compound  symmetry  system  method  remark  result
VB  Cmcm, orthorhombic  constrained to the TaB lattice  PBEsol  -  average DOS within approximately ±0.2 eV of the Fermi level 0.428 states/eV per atom; mean magnitude of the group velocity on the Fermi surface 3.033 10⁵ m/s; free-carrier plasma energy averaged over all directions 3.392 eV; ⟨ρλ⟩ (orientational average) 14.60 10⁻¹⁶ Ω m²
VTiSi4  F222  on the lattice of HfTiSi4  optB88-vdW  -  average DOS within approximately ±0.2 eV of the Fermi level 0.409 states/eV per atom
WMoCuAl5  P4/mmm, tetragonal  -  PBE  -  average DOS within approximately ±0.2 eV of the Fermi level 0.123 states/eV per atom
L12 LuPt3  -  -  PBEsol  -  average DOS within approximately ±0.2 eV of the Fermi level 0.674 states/eV per atom; mean magnitude of the group velocity on the Fermi surface 3.944 10⁵ m/s; free-carrier plasma energy averaged over all directions 4.910 eV; ⟨ρλ⟩ (orientational average) 10.34 10⁻¹⁶ Ω m²
cubic antiperovskite MgCNi3  -  external pressure of 12 GPa  PBE  -  average DOS within approximately ±0.2 eV of the Fermi level 0.870 states/eV per atom
LiGaAl  P6_3/mmc, hexagonal  -  r2SCAN  -  average DOS within approximately ±0.2 eV of the Fermi level 0.220 states/eV per atom
D022 VAl3  I4/mmm, tetragonal  -0.8% axial strain in the [110] direction  r2SCAN  doubtful  average DOS within approximately ±0.2 eV of the Fermi level 0.156 states/eV per atom
RuIr  R-3m, rhombohedral  constrained to the RuNi lattice  PBE  -  average DOS within approximately ±0.2 eV of the Fermi level 0.780 states/eV per atom; mean magnitude of the group velocity on the Fermi surface 7.965 10⁵ m/s